Simulation summary

| compound | space group | case | theory | result |
|---|---|---|---|---|
| CdPtF$_{6}$ | R$\bar{3}$ | - | r2SCAN+rVV10 | calculated smallest direct gap 2.889 eV |
| GeCl3 | R-3 | - | rVV10 | calculated smallest direct gap 2.989 eV |
| ordered K$_{0.75}$Rb$_{0.25}$Cl | Cmmm | - | evGW0@r2SCAN | calculated smallest direct gap 8.436 eV |
| CsBi$_{2}$F$_{7}$ | Cmmm | - | WC | calculated smallest direct gap 3.586 eV |
| BaBeGeO$_{4}$ | Cm | at the lattice parameters of BaBeSiO$_{4}$ | DD-PBE0 | calculated smallest direct gap 7.324 eV |
| K$_{2}$AgRhH$_{6}$ | P$\bar{3}$m1 | - | HISS | calculated smallest direct gap 3.609 eV; shear modulus (Hill average) 11.12 GPa; Young's modulus (Hill average) 28.53 GPa; elastic constant C11 35.97 GPa; elastic constant C12 10.75 GPa; elastic constant C13 -0.06 GPa |
| ordered Rb$_{0.5}$Na$_{0.5}$Br | R$\bar{3}$m | - | GW (G₀W₀@r2SCAN) | calculated smallest direct gap 6.874 eV |
| ordered MgS$_{0.25}$Te$_{0.75}$ | Cm | - | WC | calculated smallest direct gap 1.835 eV |